Calculated properties

Calculations on Mg2Cd3S4Te in I-4m2 with PET-OMat-S (machine-learned potential) yield an energy of formation of -0.89 eV per atom.